Simulation summary

r²SCAN predicts that the (0001) surface of BaSn3 intermetallic (space group P63/mmc) (t_film = 10.8 Å) (remark: doubtful) has an average DOS within approximately ±0.2 eV of the Fermi level of 0.288 states/eV per atom.
GGA-PBEsol predicts that Ni(Cu) in barium copper cadmium sulfide Ba2Cu2Cd2S5 (space group C2/m) (site fraction 1/6) has an energy of substitution of 0.56 eV.
LDA gives the (010) surface of IrNi5Zn6 (space group Cmmm) (18.3 Å film) a WF of 4.49 eV.
r2SCAN+D3(BJ) gives neutral Te(i) in tellurium tetrabromide (TeBr4) (space group P-1) (Br-rich limit, 30-atom supercell) (remark: doubtful: it includes the strain energy of another functional's geometry) a formation enthalpy of 4.09 eV.
GGA-PBEsol predicts that the (001) surface of α-NaVO3 (space group C2/c) (11.1 Å film) has a surface formation energy of 0.45 J/m^2.
MVS predicts that the calcium zirconium selenide Ca6ZrSe8 (space group Fm-3m) has a calculated maximum bandgap in the neighbourhood of the Fermi energy of 2.270 eV and a calculated ε(lowest unoccupied) − ε(highest occupied) of 2.270 eV.
LDA gives the (001) surface of copper antimony disulfide (CuSbS2) (space group C2/c) (t_film = 5.3 Å) an ionization energy of 4.91 eV. Experiment gives CuSbS2 (phase not stated) an ionisation energy of 4.98 eV (surface cleaned in vacuo, thermally treated, XPS).
MACE-MPA-0 (machine-learned potential) predicts that Nb4NiPt intermetallic (space group P2/m) has a mean atomic volume of 16.4 A^3/atom.
HSE gives neutral v(Sn) (site 1 of 2) in magnesium zinc tin oxide MgZnSn3O8 (space group Cm) (supercell size: 26 atoms) a mean radial shift ⟨Δr⟩ of the defect's first neighbours (negative if inward) of 0.157 Å and a largest host-atom relaxation distance of 0.328 Å.
GGA-PBEsol predicts that LaRuNiAs2 (space group P4/nmm) has an elastic constant C33 of 218.7 GPa, an elastic constant C44 of 81.86 GPa, a ν (Hill average) of 0.293, an aggregate compressional wave velocity V_P of 5.233 km s⁻¹, a S-wave velocity of the polycrystalline material of 2.830 km s⁻¹ and a Debye temperature Θ_D from the average sound velocity of 364.6 K.
LDA predicts that the (100) surface of GaInNSb (space group Pmn21) (t_film = 11.5 Å) has a calculated energy band gap of 0.21 eV.
GGA-PBEsol predicts that Si(B) in BaBOF3 (space group P21/c) (site fraction 1/8) has a total magnetic moment per cell of 1 μB and a largest local magnetic moment (spin contribution) of 0.116 μB.
HSE gives neutral N(i) in W2Ir3Zn intermetallic (space group P4/mmm) (supercell size: 24 atoms) an average DOS within approximately ±0.4 eV of the Fermi level of 0.339 states/eV per atom.
r²SCAN gives W(Mo) in hafnium molybdenum oxide Hf2MoO6 (space group P-1) (site fraction 1/4) a calculated maximum bandgap in the neighbourhood of the Fermi energy of 1.545 eV and a calculated ε(lowest unoccupied) − ε(highest occupied) of 0.000 eV.
HSE06+D3(BJ) gives neutral v(Sn) (site 1 of 3) in Sn3HfS4Se4 (space group P3m1) (pure-element reservoirs, 36-atom supercell) (remark: doubtful: it includes the strain energy of another functional's geometry) a formation enthalpy of 2.20 eV.
HSE gives the (100) surface of ZrAuAl2 intermetallic (space group Cmcm) (t_film = 10.2 Å) an average DOS within approximately ±0.2 eV of the Fermi level of 0.448 states/eV per atom.